Crystal	Case	Functional	Remark	IR band intensity per simulation cell (electric field along the surface normal) [km/mol]
OH-terminated α-cristobalite SiO2(101) with 4.9 single Si-OH groups per nm²	band of the antisymmetric Si-C stretch of CH3 bonded to Si (mixed with the skeletal bend at Si bonded to two C, Cl and O; rock of CH3 bonded to Si; one mode per cell) at the reacting site after the step O-H* + SiMe3Cl → O-SiMe2Cl* + CH4, 1.6 nm² per periodic cell	r²SCAN+rVV10	not checked against measurements; the product may have lower forms	1.7
otherwise H-passivated Si(001)-(2×1) surface	band of the antisymmetric B-Cl stretch of Cl bonded to B (one mode per cell) at the reacting site after the step BCl3(g) → BCl2* + Cl* (at the two atoms of one dimer (bare Si and bare Si)), 2.4 nm² per periodic cell	rev-vdW-DF2	not checked against measurements; the product may have lower forms	23